Calculated properties

Compound & Symmetry & Case & Method & Remark & Result \\
\hline
bare, unpassivated (100) TiN & - & C atom (in C10H24N3W; bonded to N and 3 C; one of 2 alike) of the adsorbed product of the step W(NtBu)2(NMe2)2 → W(NtBu)2(NMe2)* + NMe2*, coverage 0.86 per nm² & r2SCAN ΔSCF on r2SCAN+rVV10 geometries & not checked against measurements; the product may have lower forms; the hole is probably overscreened in this small cell; a charge-transfer final state, so the main line may lie higher & core-level C 1s binding-energy shift (relative to C bonded to N and 3 C in gaseous W(NtBu)2(NMe2)2, after adding the adsorbate-free surface's work function) -1.50 eV; final-state (screening) part of the C 1s shift (relative to C bonded to N and 3 C in gaseous W(NtBu)2(NMe2)2, after adding the adsorbate-free surface's work function) -1.44 eV \\
a-GaZnO (Ga:Zn = 1:1) & - & Zn atom (with a share of the trapped electrons; neighbours O at 1.95, 1.98 and 2.03 Å; nearest metal Zn at 2.48 Å; 2.08 Å from the defect) at an O vacancy (charge 0; the missing O was bonded to 1 Ga and 3 Zn; nearest metals Zn at 1.4 Å, Zn at 1.8 Å, Zn at 2.1 Å, Ga at 2.2 Å and Ga at 3.5 Å) & r2SCAN ΔSCF & not checked against measurements; a learned potential made the glass & ΔE$_{B}$(Zn 2p) with respect to the pristine-film Zn average -0.06 eV \\
α-quartz SiO2 & P3221 & As on Si's site next to Zr on Si's site, net spin 1 μB at charge 0 and 0 μB at charge -1 & HSE & one charge is never the lowest (negative U); from an extrapolated curve; such barriers missed their lab check, and real ones can be far lower & classical hole capture barrier at charge -1 from the configuration coordinate diagram 1.02 eV \\
bare Si$_{0.5}$Ge$_{0.5}$(100)-p(2×2) with asymmetric dimers & - & one impact of a neutral 50 eV Ar atom, incident at 75° from the normal, on a line that passes 1.37 Å from Ge 1.4 Å below the top and 1.78 Å from Si 0.9 Å below the top, slab at 0 K & r2SCAN molecular dynamics & not checked against measurements; the error in the total energy is over a tenth of the energy lost; one trajectory, not a mean & final kinetic energy of the scattered Ar atom 47.57 eV; final-to-initial energy ratio of scattered Ar 95.1 % \\
breaking of the silicon–silicon bond in Si(SiH$_{3}$)(SnH$_{3}$)(OH)-SiH$_{3}$ (a molecular model of SiGeSn) by the HF$_{2}$⁻ ion in water & - & 3 further explicit waters, etchant at 1 mol/L, associative path & ωB97M-V/C-PCM//B3LYP-D4 & this method missed its lab check & ΔG‡ at 25 °C (maximum rise in G from the reactants or any prior minimum) 71.7 kJ mol⁻¹; log10 of the Eyring rate constant per bond (s⁻¹) at 25 °C and 1 M etchant 0.2 \\
clean Si(111)-2x2, adatom model & - & reaction GeH3Cl(g) → GeH3* + Cl* (dissociative adsorption; GeH3 goes to the Si rest atom and Cl to the Si adatom) at an adatom and the nearest rest atom (bare Si and bare Si), 1.54 nm² cell & rev-vdW-DF2//r2SCAN+rVV10 & r2SCAN+rVV10 missed its lab check on barriers & surface reaction barrier from the adsorbed reactant, E$_{act}$ 0.40 eV; ΔE$_{TS}$ with reactants at infinite separation as reference 0.06 eV; reverse barrier height E$_{b}$,rev 2.34 eV; E$_{a}$,overall (largest energy increase from any state to a later one) 0.40 eV \\
the gas-phase ligand exchange IrH2F4 + SiH4 → IrH3F3 + SiH3F & - & - & PBE0-D3(BJ)//ωB97X-D3(BJ) & not checked against measurements; a species has a lower, rearranged form; strong spin-orbit coupling is left out; a species is a high-lying quartet, not what would really form & enthalpy of reaction at 298 K -56.8 kJ mol⁻¹ \\
the gas-phase ligand exchange Cu(P(CH3)3)Cp + Al(CH3)3 → Cu(P(CH3)3)(CH3) + Al(CH3)2Cp & - & - & ωB97M-V//ωB97X-D3(BJ) & - & κ$_{Eckart}$ (highest TS, 100 °C) 1; κ$_{Eckart}$ (highest TS, 200 °C) 1; κ$_{Eckart}$ (highest TS, 300 °C) 1; κ$_{Eckart}$ (highest TS, 400 °C) 1 \\
planar-constrained hexagonal h-GaN with 8.33% of the cations replaced by Ca and 8.33% by Ti & - & clamped to the wurtzite phase's (0001) plane at -2% biaxial strain, one quasi-random Ga40Ca4Ti4N48 cell & r2SCAN+rVV10 & - & V per cation 22.93 Å3; c/a 1.656; (σ$_{xx}$ + σ$_{yy}$)/2 with z along the plane normal, tensile positive -25.5 GPa \\
a-InGaO (In:Ga = 1:5) & - & O atom (bonded to 1 In and 2 Ga; 3.32 Å from the defect) at interstitial H (charge -1; as a hydroxyl; nearest metals Ga at 2.6 Å, Ga at 2.7 Å, Ga at 2.8 Å, Ga at 2.9 Å and Ga at 3.0 Å) & HSE06 on r2SCAN geometries & such values missed their lab check; a learned potential made the glass; metals trap two of the electrons, and in HSE06 such forms are almost never as stable as charge +1; includes a lasting rearrangement of the glass & electric quadrupole coupling constant C_Q of the O-17 nucleus 3.69 MHz \\
HfO2 & Pca21 & Ti on Hf's site next to interstitial H, charge 0, spin 1/2, about C1 symmetry, nucleus: Ti with 7 O at 2.08 to 2.34 Å and 1 H at 2.30 Å, part of the defect and with the most spin & PBEsol on HSE06 geometries & transition-metal guests' couplings missed their lab check; the electron may be partly the host's own; the orbital term is left out, and may be large & ⁴⁷Ti anisotropic hyperfine coupling b (A∥ = a + 2b) 15.6 MHz \\
reaction Ir(C2H4)2(Cp)* → Ir(cyclo[CCHCHCHCH])(C2H4)2* + H* on Ir(100) & - & - & harmonic transition-state theory on optB88-vdW//rev-vdW-DF2 & the same calculation in rev-vdW-DF2 missed its lab check on barriers & base-10 logarithm of the forward reaction rate constant in s⁻¹ at 200 °C 6.6; base-10 logarithm of the forward reaction rate constant in s⁻¹ at 300 °C 7.7; base-10 logarithm of the forward reaction rate constant in s⁻¹ at 400 °C 8.4; log10 of the reactive uptake coefficient per gas-surface collision at T = 300 °C 0.0 \\
amorphous form of InGaZnO$_{4}$ & - & In atom (neighbours O at 2.15, 2.17, 2.19, 2.40 and 2.59 Å; H at 1.71 Å; nearest metal Zn at 3.00 Å; 1.71 Å from the defect) at an O vacancy holding one H (charge -1; as H on metal; the missing O was bonded to 1 In and 2 Ga; nearest metals Ga at 1.7 Å, Ga at 1.8 Å, In at 2.4 Å, Zn at 2.8 Å and Zn at 3.2 Å) & r2SCAN ΔSCF & not checked against measurements; a learned potential made the glass; metals trap two of the electrons, and in HSE06 such forms are almost never as stable as charge +1; without the cell's charged background, about 0.2 eV higher per unit of positive charge & ΔE$_{B}$(In 3d) with respect to the pristine-film In average -0.23 eV \\
GaN(10-10), with one F on each top Ga and one H on each top N & - & Mo atom (in Cl2MoO2; bonded to 2 O and 2 Cl, and to 2 F of the surface) of reacted MoO2Cl2 (turned into Cl2FMoO2 (with F from the slab, on F and Ga)), coverage 1.01 per nm² & r2SCAN+rVV10 & other products may be lower & smallest bond length d(Mo–O) 1.65 Å; maximum bond distance r$_{max}$(Mo–O) 1.83 Å; r(Mo-Cl) 2.36 Å; shortest Mo–F_surf bond distance 1.85 Å; d$_{max}$(Mo–F) to the surface 2.47 Å; z − z(top heavy atom of the adsorbate-free surface) 1.6 Å \\
initial complex formed between Hf(NH$_{2}$)$_{2}$Cl$_{2}$ and NH$_{3}$ in the gas phase before protolytic cleavage to Hf(NH$_{2}$)$_{3}$Cl and HCl & - & singlet & r2SCAN-D4//ωB97X-D3(BJ) & not checked against measurements & ΔH(298 K) relative to separated reactants -79.8 kJ mol⁻¹ \\
F at the Σ9 (114)[1-10] symmetric tilt grain boundary in fcc Rh & - & substituting for Rh, 0.82 solute atoms per nm² & r2SCAN + Landauer transport & this method missed its lab check on pure metals' clean boundaries; may not be converged & impurity-induced excess boundary resistance (resistance × area) 0.009 fΩ m²; resistance-area product 0.419 fΩ m²; mean probability of electron backscattering at the interface 49.9 %; specific Landauer conductance (per unit area) 1.191 ×10¹⁵ S/m² \\
gaseous C2HF5 & - & name: pentafluoroethane & binary-encounter-Bethe (BEB) theory on G0W0 levels//ωB97X-D3(BJ) & not checked against measurements & electron-impact TICS at 15 eV 0.0399 Å²; electron-impact TICS at 20 eV 0.853 Å²; electron-impact TICS at 30 eV 3.51 Å²; electron-impact TICS at 50 eV 6.74 Å²; electron-impact TICS at 70 eV 8.20 Å²; electron-impact TICS at 100 eV 8.95 Å² \\
a-InZnO (In:Zn = 1:3) & - & Zn atom (neighbours O at 1.91, 2.00, 2.07 and 2.41 Å; H at 1.65 Å; nearest metal Zn at 2.86 Å; 1.65 Å from the defect) at an O vacancy with one H 3.7 Å away (charge -1; as H on metal; the missing O was bonded to 4 Zn; the metals nearest to the vacant site are Zn at 1.3 Å, Zn at 1.7 Å, Zn at 1.7 Å, Zn at 2.8 Å and In at 3.3 Å) & r2SCAN ΔSCF & not checked against measurements; a learned potential made the glass; it may ionize in a larger cell; metals trap two of the electrons, and in HSE06 such forms are almost never as stable as charge +1; includes a lasting rearrangement of the glass; without the cell's charged background, about 0.2 eV higher per unit of positive charge & ΔE$_{B}$(Zn 2p) with respect to the pristine-film Zn average -0.25 eV \\
HI(ad) → H(ad) + I(ad) on the Si-terminated tetragonal WSi$_{2}$(112) slab pre-dosed with 6.4 I per nm² & - & 1.24 nm² cell & r2SCAN+rVV10//rev-vdW-DF2 & not checked against measurements; the surface itself rearranges & reaction energy relative to isolated adsorbed species, without coadsorbate interactions -1.03 eV \\
ZnO (zinc monoxide) & - & tin–copper complex ($\mathrm{Sn_{Zn}}$–$\mathrm{Cu_{Zn}}$), charge +2, spin 1/2, about C1 symmetry, nucleus: Sn with 4 O at 1.95 to 1.96 Å, part of the defect, 3.49 Å from the atom with the most spin & DD-PBE0 on HSE06 geometries & - & site spin magnetisation (Voronoi-cell integration) 0.000 electrons \\
amorphous Ta$_{2}$O$_{5}$ sandwiched between TiN(001) electrodes with 5.2 additional O atoms/nm² & - & O atom (bonded to 2 Ta at 1.90 to 2.05 Å with an angle of 130°; 1.8 Å from the defect's centre; 3.2 Å into the amorphous Ta2O5 from the electrode's outer plane) at an O vacancy (1.9 Å into the amorphous Ta2O5 from the electrode's outer plane) in a stack & LAK ΔSCF on r2SCAN geometries & atoms' shifts narrowly missed their lab check; one small model of the interface; a lower structure may be missing; the shift's zero is unsure by a few tenths of an eV & O 1s core-level shift relative to the mean binding energy 3 to 5.5 Å from the metal in defect-free amorphous Ta$_{2}$O$_{5}$ -0.23 eV \\
an extra Mo atom in amorphous ZrSiO4 & - & charge 0, mean over cells & r²SCAN & a learned potential made the glass; charge or spin leaves the guest in some cells & Bader charge of Mo at the migration saddle point 0.89 e; M$_{tot}$ at the migration TS 2 μ_B; nearest-neighbour distance of Mo at the migration saddle point 2.06 Å; strain energy of the amorphous host at the migration saddle point 1.68 eV \\
dissociation of adsorbed CN into C and N adatoms on the Al-terminated Ni$_{2}$Al$_{3}$(10$\bar{1}$1) surface & - & - & rev-vdW-DF2 & not checked against measurements & reaction energy relative to isolated adsorbed species, without coadsorbate interactions -1.85 eV \\
(0001)-oriented β-Si$_{3}$N$_{4}$ with 6.0 NH$_{2}$ and 6.0 NH surface species per nm² & - & band of the symmetric N-H stretch of weakly hydrogen-bonded NH2 bonded to Si (3 modes per cell) at the reacting site before the step N-H* + Si(nPr)(OMe)3 → N-Si(nPr)(OMe)2* + MeOH, 1.5 nm² cell & r2SCAN+rVV10 & such values missed their lab check in r2SCAN+rVV10 & intensity-weighted mean harmonic frequency 3498 cm⁻¹; ω$_{harm}$ (D in place of H) 2529 cm⁻¹ \\